BiMnIn2S6 (No. 11) | r2SCAN+rVV10 | 46 component of the elastic stiffness tensor in Voigt notation: 1.3 GPa
Ta2Ru5CuB2 (No. 127) | r2SCAN | number of electrons in occupied 2p states per B atom: 2.5 | mean energy of the filled boron 2p states measured from the Fermi level: -4.63 eV
Nb2VCo9 (No. 123) | r2SCAN + spin-orbit coupling | orbital contribution to the Nb magnetic moment with spins oriented along the c axis: -0.005 Bohr magnetons | orbital contribution to the V magnetic moment with spins oriented along the c axis: -0.015 Bohr magnetons | m_orb(Nb) for M ∥ a: -0.006 Bohr magnetons | m_orb(V) for M ∥ a: -0.012 Bohr magnetons
sodium trititanate (No. 11) | r2SCAN | Pugh ratio (K/G): 2.26 | longitudinal elastic wave velocity (v_l): 6.94 km s⁻¹ | shear-wave speed c_s: 3.66 km s⁻¹ | average acoustic velocity: 4.09 km s⁻¹ | θ_Debye: 531 K | κ_L,min: 1.5 W/mK
CsLi2I3 (No. 115) | r2SCAN+rVV10 | formation energy relative to the convex hull: 5 meV per atom | cohesive energy (E_coh): 2.90 eV atom⁻¹ | density ρ: 3.96 g/cm3 | formation energy with SOC: -1.491 eV atom⁻¹
Mg3HfCu8 (No. 156) | r2SCAN | number of electrons in occupied 5d states per Hf atom: 3.5 | mean energy of the filled hafnium 5d states measured from the Fermi level: -2.45 eV | number of electrons in occupied 3d states per Cu atom: 9.8 | mean energy of the filled copper 3d states measured from the Fermi level: -3.25 eV
CoIr3Ga4 (I4/mmm) | r2SCAN | volume: 13.5 A^3/atom
RbAgTe (No. 51) | r2SCAN+rVV10 | electric field gradient V_zz at Te: -26.7 ×10²¹ V/m² | η_Q(Te): 0.88